Simulation summary

| Compound | Space group | Case | Theory | Remark | Result |
|---|---|---|---|---|---|
| Pd5Pt2 | #12 | - | DFT-PBEsol | - | bulk modulus 229 GPa |
| Gd3GaO6 | Cmc21 | - | r2SCAN, with HSE06's ε∞ | - | highest vibration at Γ, with the longitudinal shift 679 cm⁻¹; largest principal refractive index 1.97 |
| Ag2MgGeTe4 | #121 | (102) face | DFT-r2SCAN | - | surface energy 0.31 J/m² |
| Zn3In2Te6 | #146 | - | DFT-r2SCAN | - | bulk modulus 34 GPa |
| ZnSnAsP | #24 | (001) face | DFT-r2SCAN | - | ionization energy 5.36 eV |
| CuCd2GaSe2S2 | Cm | - | r2SCAN+rVV10 | - | density 4.95 g/cm³; energy above competing phases 117 meV/atom; cohesive energy 3.28 eV/atom |
| Zr3SiC | Cmcm | (001) surface | DFT-r2SCAN | - | surface energy 2.19 J/m² |
| RbSnS3 | #2 | - | r2SCAN+rVV10 | - | shear modulus 10 GPa; Young's modulus 27 GPa |
| SrHf(BO3)2 | #148 | - | DFT-HSE06 | - | computed band gap 7.09 eV |
| Bi3SbO7 | #2 | carriers: electrons | DFT-HSE06 | - | electron mass in HSE06 without spin-orbit coupling, in the lightest direction 0.54 mₑ; electron mass in HSE06 without spin-orbit coupling, in the heaviest direction 1.50 mₑ; assured density-of-states mass of the electrons in HSE06 without spin-orbit coupling 1.33 mₑ; complexity factor of the electrons in HSE06 without spin-orbit coupling 2.1; assured complexity factor of the electrons in HSE06 without spin-orbit coupling 2.1; least vertical distance from the electrons' band to the next, near its edge, in HSE06 without spin-orbit coupling 0.37 eV |
| Cu2CdSiSe4 | #121 | - | DFT-r2SCAN | - | density 5.41 g/cm³; energy above competing phases -2 meV/atom; cohesive energy 3.43 eV/atom |
| Cu2Al3 | #164 | - | phonons alone in r2SCAN, at 300 K | - | mean free path of electrons at 300 K in r2SCAN, with any correction for spin-orbit coupling 22.4 nm; phonon-limited resistivity at 300 K 6.58 μΩ cm |
| Pt2PdSi | #63 | - | DFT-r2SCAN | - | shear modulus 41 GPa; Young's modulus 117 GPa |
| TbTiO3F | P21/c | (010) surface | DFT-r2SCAN | 4f levels left out | ionization energy 7.46 eV |
| ZnBeSe2 | I-42d | - | derived from AMSET without the carriers' screening of phonons (r2SCAN's bands fitted to HSE06's, with spin-orbit coupling), and from the phonons' Boltzmann equation (r2SCAN) | - | peak figure of merit with holes at 900 K for the lattice scaled from 300 K 0.226 |
| CuBe2GaSe4 | #82 | temperature: 300 | Boltzmann equation in r2SCAN | - | mean lattice thermal conductivity at 300 K by the Boltzmann equation in r2SCAN 14.53 W/(m K); lattice thermal conductivity in r2SCAN at 300 K in the worst direction 14.36 W/(m K); ratio of the lattice thermal conductivity in r2SCAN at 300 K in the best direction to that in the worst 1.02; mean width of the phonons, as a share of their frequency, in r2SCAN at 300 K 0.8 %; share of the lattice thermal conductivity that is tunnelling between modes at 300 K by the Boltzmann equation in r2SCAN 0.59 % |